First-principles data

Q: What does LAK + Boltzmann transport with a constant relaxation time give for LiYCu2P2 (space group P-3m1) (DFT-r2SCAN optimised crystal structure) (remark: the same calculation in r2SCAN missed its lab check on Hall coefficients for a constant mean free path)?
A: The normal Hall coefficient at 295 K (low field along a, negative for n-type conduction) is -39.2 ×10⁻¹⁰ m³/C, the low-field ordinary RH (295 K, H ∥ c) is 35.0 ×10⁻¹⁰ m³/C and the direction-averaged ordinary low-field Hall coefficient RH at 295 K (negative for electrons) is -14.5 ×10⁻¹⁰ m³/C.

Q: What does r²SCAN+rVV10 give for Si0.5Ge0.5(100)-(2×1), with one H on each dimer atom, after replacing 1.6 H per nm² by I (1.23 nm² cell) (remark: one random arrangement of the alloy; this method missed its lab check on level shifts)?
A: The energy of the highest occupied electronic state in the slab's upper half, with the vacuum level at zero is -5.55 eV and the E_CBM − E_vac for the slab's top half is -4.12 eV.

Task: estimate the LAK on r²SCAN geometries result for an In atom (bonded to 5 O; to 6 O without the defect; 2.41 Å from the defect) at an O vacancy (charge +2; the missing O was bonded to 3 In and 1 Ga; nearest metals In at 2.4 Å, In at 2.4 Å, In at 2.7 Å, Ga at 3.0 Å and Ga at 3.5 Å) in amorphous In-Ga-O with In:Ga = 3:1 (remark: such values missed their lab check, which had only other elements; a learned potential made the glass; includes a lasting rearrangement of the glass).
Answer: ¹¹⁵In NQCC (C_Q) -240 MHz

Task: estimate the a mean-field microkinetic model on RPBE//rev-vdW-DF2 (worse than guessing on published processes) result for thermal ALD of RhSi on Si-terminated MnP-type RhSi(011) (axes b < a < c) from Rh(acac)(CO)2, then SiH4, then H2 (doses: 10 Pa for 2 s then 100 Pa for 10 s then 100 Pa for 10 s, with 5 s purges, acac: acetylacetonate) (remark: this model missed its lab check; growth from the precursor alone may be false; the precursor already loosens a ligand as it lands; the model has no sink for the precursor's carbon, so any that stays limits growth; no growth of RhSi, with solid SiO2 favoured; that may be false, as this functional puts deposition too far uphill).
Answer: net Rh growth per cycle at 200 °C 0.00 atoms/nm² and net Si growth per cycle at 200 °C 0.00 atoms/nm²

Q: What does LAK on r²SCAN geometries give for an In atom (bonded to 6 O; 3.00 Å from the defect) at interstitial H (charge -1; as H on metal; nearest metals Zn at 1.6 Å, In at 2.1 Å, Zn at 2.8 Å, In at 3.0 Å and Ga at 3.3 Å) in a-InGaZnO4 (remark: such values missed their lab check, which had only other elements; a learned potential made the glass; usually not the lowest form at this charge)?
A: The ¹¹⁵In NQCC (C_Q) is -208 MHz.

Q: What does ωB97M-V//r²SCAN+rVV10 give for the reaction N-H* + SiH2(NHtBu)2 → N-SiH2(NHtBu)* + tBuNH2 (first ligand exchange) on β-Si3N4(0001) with 6.0 NH2 and 6.0 NH per nm² (1.50 nm² cell) (remark: r2SCAN+rVV10 missed its lab check on barriers)?
A: The activation energy with respect to the adsorbed reactant is 1.63 eV, the apparent activation energy (TS relative to the separated reactants) is 0.88 eV, the barrier for the back reaction of the adsorbed products is 1.94 eV and the Ea,overall incl. desorption (largest energy increase from any state to a later one) is 1.63 eV.

Q: What does rev-vdW-DF2 give for an adlayer of CH3CH(CH3)O on Al-terminated Al3Ti(110) (1.4 nm² cell)?
A: The WF at 3.6 per nm² is 2.86 eV, the Δq_Bader per adsorbate (mean, negative for electron gain) at 3.6 nm⁻² is -0.99 e, the WF at 4.3 per nm² is 2.64 eV, the Δq_Bader per adsorbate (mean, negative for electron gain) at 4.3 nm⁻² is -0.98 e, the WF at 5.0 per nm² is 2.77 eV and the Δq_Bader per adsorbate (mean, negative for electron gain) at 5.0 nm⁻² is -0.96 e.

Q: What does r²SCAN with half a core hole give for an O atom (neighbours Ga at 1.80 Å (which has 5 O), Zn at 1.94 Å (4 O), In at 2.08 Å (6 O)) in a-In–Ga–Zn–O with cation ratio In:Ga:Zn = 2:1:2 (defect-free, melt-quenched sample 2, broadened by 1 eV, energy scale aligned to the experimental peak of ZnO) (remark: not checked against measurements; a learned potential made the glass)?
A: The X-ray absorption cross-section σ at O K-edge peak 1 of 3 is 1.09 Mb, the peak absorption cross section at the oxygen K edge (2nd peak out of 3) is 1.06 Mb and the O K-edge XANES intensity at the top of peak 3 of 3 (as a cross section) is 0.75 Mb.

Task: estimate the HSE06 result for N in an interstitial position (N(i)) in Si (elemental silicon) (remark: a lower state may be missing; this method missed its lab check).
Answer: highest stable charge q 1 e and minimum stable charge state -1 e

Q: What does rev-vdW-DF2 give for pseudomorphic Nb/W(100) (remark: the same calculation in r2SCAN+rVV10 missed its lab check on wetting; the program warned about an electronic state)?
A: The energy released per atom on forming the first monolayer from free gas-phase atoms (positive if exothermic) is 8.17 eV.

Q: What does PBE0-D3(BJ) give for the gas-phase reaction ZnCl(Me-amd) → ZnCl + Me-amd (Me-amd: N,N'-dimethylacetamidinato) (remark: not checked against measurements)?
A: The BDE_298 is 344.3 kJ/mol and the ΔrS(298 K, 1 bar) is 164 J/(mol K).

Q: What does r²SCAN with semicore states give for an O atom (bonded to 1 In and 3 Zn at 1.92 to 2.17 Å) in a-In–Ga–Zn–O with cation ratio In:Ga:Zn = 5:1:6 (quenched, defect-free, sample ID 3) (remark: such values missed their lab check; a learned potential made the glass; the sign means little, as η is near 1)?
A: The C_Q (e²qQ/h) of ¹⁷O is -2.57 MHz.

Q: What does transition-state theory on r²SCAN+rVV10 give for a single Co adatom on Ir(100) (remark: this method missed its lab check on barriers; the program warned about an electronic state; the prefactor is assumed, and may be tenfold off)?
A: The rate constant kex(25 °C) per path for exchange with a surface atom is 2e-12 s⁻¹, the rate constant kex(100 °C) per path for exchange with a surface atom is 1.6e-07 s⁻¹, the rate constant kex(250 °C) per path for exchange with a surface atom is 0.062 s⁻¹ and the rate constant kex(400 °C) per path for exchange with a surface atom is 78 s⁻¹.

Q: What does transition-state theory on rev-vdW-DF2//r²SCAN+rVV10 (no better than guessing on published processes) give for the initial uptake of bis(tert-butylimido)bis(dimethylamido)molybdenum after the inhibitor aniline (100 Pa; a full layer wherever it stays) on adsorbate-free TiN(100) paired with non-crystalline Al2O3 bearing 7.2 OH per square nanometre (p_precursor = 10 Pa) (remark: this method missed its lab check on sticking probabilities; first steps on ideal surfaces, not a film's selectivity; one patch of a glass that a learned potential made; the limits are for a further step that takes 1 s or no time; the slab has a lower form; this approach missed its lab check on selectivity; uptake on TiN(100) may be too low)?
A: The lower end of the estimated range of log10 of the TiN(100) versus Al2O3 uptake-rate ratio at 250 °C is -61.0, the lower end of the estimated range of log10 of the TiN(100) versus Al2O3 uptake-rate ratio at 350 °C is -51.4, the upper end of the estimated range of log10 of the TiN(100)-to-Al2O3 uptake rate ratio at 250 °C is -59.7 and the upper end of the estimated range of log10 of the TiN(100)-to-Al2O3 uptake rate ratio at 350 °C is -50.3.

Task: estimate the r2SCAN result for amorphous Y2Si2O7 with one added Ru atom (charge +1, Fermi level at the gap centre, ⟨lowest-energy site⟩ averaged over the simulation cells) (remark: not checked against measurements; a learned potential made the glass).
Answer: E_sol (ref. bulk Ru) 3.33 eV and solution energy relative to a free Ru atom -2.94 eV

Q: What does scalar-relativistic r²SCAN give for the Na–La pair (neutral atoms, isolated) (lowest-energy state found, ratio of the interatomic potential to the unscreened nuclear repulsion) (remark: not checked against measurements; r2SCAN's free La atom has a configuration that isn't the lowest in CCSD(T))?
A: The screening function χ at an internuclear separation of 0.9 Å is 0.0156, the screening function χ at an internuclear separation of 1 Å is 0.0115, the screening function χ at an internuclear separation of 1.1 Å is 0.00874, the screening function χ at an internuclear separation of 1.2 Å is 0.00683, the screening function χ at an internuclear separation of 1.3 Å is 0.00539 and the screening function χ at an internuclear separation of 1.4 Å is 0.00424.

Task: estimate the LDA on r²SCAN+rVV10 geometries result for a substrate-free ZrO2 film 5 cation layers thick, cut parallel to the (011) plane of the non-polar Pbcn crystal (indices in the a, b, c = 5.0, 5.6, 5.2 Å setting, adsorbate-free) (remark: not checked against measurements).
Answer: parent bulk phase energy with the monoclinic (P21/c) bulk set to zero 198.1 meV per cation

Task: estimate the rev-vdW-DF2 result for Ni/Si-terminated NiSi(111) with one Si atom in the outermost plane replaced by Zn (shortest axis b, longest axis c).
Answer: height of Zn relative to the top atomic plane of the clean surface 0.06 Å, Δr(Zn) relative to the lattice site 0.12 Å, distance between Zn and the closest Ni atom 2.41 Å, distance between Zn and the closest Si atom 2.58 Å, Bader net atomic charge Q(Zn) 0.28 e and maximum displacement of the host atoms 0.13 Å

Task: estimate the r2SCAN result for cleavage through a sheet of V on Cu sites in the (111) plane of Cu (space group Fm-3m) (4.52 V per nm² or 1 per 4 primitive cells of the plane, neutral cell, cut between atomic planes 2.06 Å apart) (remark: not checked against measurements).
Answer: change in unrelaxed cleavage energy per V atom with respect to the pristine crystal 0.19 eV, ideal cleavage strength (rigid separation) 23.1 GPa and relative change in peak traction with respect to the pure crystal 3.9 %

Task: estimate the HSE06 on r²SCAN geometries result for a Ga atom (bonded to 4 O at 1.83 to 1.92 Å) in a-In–Ga–Zn–O with cation ratio In:Ga:Zn = 4:1:1 (quenched, defect-free, sample ID 4) (remark: such values missed their lab check; a learned potential made the glass).
Answer: ⁷¹Ga QCC (C_Q) 28.3 MHz

Task: estimate the r²SCAN+rVV10 result for (CH3)3SiCl adsorbed on the clean In0.5Ga0.5As(110) surface (molecular adsorption, coverage 0.69 nm⁻²) (remark: the alloy is an ordered stand-in).
Answer: E_def(surface) 0.03 eV, deformation energy of the adsorbate 0.05 eV, interaction energy of the deformed adsorbate and surface -0.75 eV and nonlocal correlation contribution to the adsorption energy (dispersion) -0.33 eV

Q: What does HISS give for Os on Si's site in 4H-SiC (space group P63mc) (on the quasi-cubic site of Si, net spin 1 μB at charge +1 and 0 μB at charge 0, in a metastable form at charge 0)?
A: The generalized coordinate change ΔQ, charge states +1/0 is 0.55 amu^½ Å and the maximum atomic displacement between charge states +1 and 0 is 0.04 Å.

Task: estimate the r²SCAN+rVV10 result for the reaction Si-CH3 + H2O → Si-OH + CH4 of one molecule with one Si-CH3 bond in amorphous hydrogenated silicon carbonitride (a-SiCN:H) containing 39 at.% hydrogen (Si36N22C28H54 model) (a single typical 1.86 Å bond between the attacked Si (bound to 2 N, 2 C) and the leaving C (bound to 3 H, 1 Si, angles to the bond 110°, 110°, 113°)) (remark: not checked against measurements; the glass is a bond-switching model).
Answer: insertion energy of the intact molecule from the gas phase to a site beside the bond in the empty glass -0.52 eV

Task: estimate the DD-PBE0 on HSE06 geometries result for Mo in an interstitial position (Mo(i)) in monoclinic hafnium dioxide (charge +1, spin 1/2, about C1 symmetry, nucleus: O with 3 Hf at 2.03 to 2.12 Å, 2.93 Å from the atom with the most spin).
Answer: ¹⁷O hyperfine coupling (Axx + Ayy + Azz)/3 -17.7 MHz, ¹⁷O anisotropic hfi parameter (A∥ − a)/2 -3.63 MHz, quadrupolar coupling constant χ of oxygen-17 0.91 MHz and N↑ − N↓ in the atom's Voronoi cell 0.032 electrons